First-principles data

Formula & Symmetry & Case & Functional & Remark & Result \\
\hline
Si0.5Ge0.5(100)-(2×1), with one H on each dimer atom & - & reaction Si-H* + SiH2Cl2 → Si-Cl* + SiH3Cl, 1.22 nm² cell & r2SCAN+rVV10 & this method missed its lab check on barriers; one random arrangement of the alloy & transition-state energy relative to the adsorbed state 1.46 eV; E$_{TS}$ relative to the separated reactants 1.16 eV \\
aqueous conversion of [WO2Cl(OH)2(H2O)]⁻ (distorted octahedral, singlet) to [WO3Cl]⁻ (tetrahedral, singlet) & - & balanced with H2O(l) & PBE0-D3(BJ)/SMD//B3LYP-D4 with no outer waters & not checked against measurements & ΔG° at 25 °C -0.4 kJ mol⁻¹ \\
rutile titanium dioxide & - & Al-for-Ti substitution, charge 0, spin 1/2, about C1 symmetry, nucleus: Ti with 6 O at 1.82 to 2.16 Å, 2.16 Å from the atom with the most spin & r2SCAN on HSE06 geometries & - & ⁴⁷Ti QCC 21.7 MHz; spin-up minus spin-down electron count in the atom's Voronoi cell -0.017 electrons \\
gas-phase reaction ZnMe(NMe2) → ZnHMe + MeN=CH2 & - & - & ωB97M-V//PBE0-D3(BJ) & not checked against measurements & H$_{TS}$ − H$_{reactants}$ at 298 K, single step 176.7 kJ mol⁻¹; activation Gibbs energy ΔG‡ at 298 K and 1 bar for a single step 176 kJ mol⁻¹; activation Gibbs energy ΔG‡ at 500 K and 1 bar for a single step 175 kJ mol⁻¹; activation Gibbs energy ΔG‡ at 700 K and 1 bar for a single step 175 kJ mol⁻¹ \\
polar orthorhombic (Pca21) HfO$_2$ with Ba on 3.12% of the cation sites and compensating vacancies on 1.56% of the O sites & - & (111) growth plane, -3% biaxial strain, disorder represented by a single quasi-random Hf$_{31}$BaO$_{63}$ supercell & r2SCAN+rVV10 & - & effective coordination number of barium 6.8; average bond length l$_{av}$ of Ba 2.562 Å; effective coordination number of hafnium 6.6; average bond length l$_{av}$ of Hf 2.107 Å; effective coordination number of oxygen 3.3; average bond length l$_{av}$ of O 2.107 Å \\
boron nitride & #216 & (111) coherent twin boundary, rotation twin & HSE06 on r2SCAN geometries & not checked against measurements & fault energy per unit area 95.0 mJ/m² \\
isolated neutral P–Cd atom pair & - & energetically most favorable electronic state identified & scalar-relativistic r2SCAN & - & E$_{HOMO}$ at R = 0.25 Å -7.66 eV; E$_{HOMO}$ at R = 0.3 Å -7.30 eV; E$_{HOMO}$ at R = 0.35 Å -5.61 eV; E$_{HOMO}$ at R = 0.4 Å -2.08 eV; E$_{HOMO}$ at R = 0.45 Å -1.77 eV; E$_{HOMO}$ at R = 0.5 Å -1.88 eV \\
missing oxygen atom in an amorphous InGaZnO$_4$ network quenched at 270 K/ps & - & E$_F$ at CBM, ½O$_2$ as reference state, 168-atom structure no. 5 & HISS & a learned potential made the glass; not checked against measurements; corrected for the glass's own relaxation & site-minimum formation energy, charge +2 3.63 eV \\
ZrO2 & P42/nmc & interstitial Ni & r²SCAN & a lower state may be missing & local magnetic moment on the Ni atom in charge state +1, within its PAW sphere 0.87 Bohr magnetons \\
gaseous AlCl(SMe)⁺ & - & cation of: chloro(methanethiolato)aluminium & ωB97M-V//ωB97X-D3(BJ) & - & ground-state multiplicity 1 \\
B3-type Zn$_{0.67}$Mg$_{0.33}$O:Sn with cation-site occupancies of 2.08% Sn and 2.08% compensating vacancies & - & zero stress, one Zn$_{30}$Mg$_{16}$SnO$_{48}$ special quasirandom structure (SQS) & LDA & not checked against measurements & ΔE relative to wurtzite 37.0 meV per formula unit \\
sellaite (magnesium fluoride) & - & P-for-F substitution & DD-RSH-CAM & - & nearest-neighbor P-F distance (charge state +1) 1.70 Å; phosphorus displacement from the lattice site in the +1 charge state 0.89 Å; nearest-neighbor P-Mg distance (charge state 0) 2.31 Å; phosphorus displacement from the lattice site in the 0 charge state 0.18 Å; nearest-neighbor P-Mg distance (charge state -1) 2.27 Å; phosphorus displacement from the lattice site in the -1 charge state 0.19 Å \\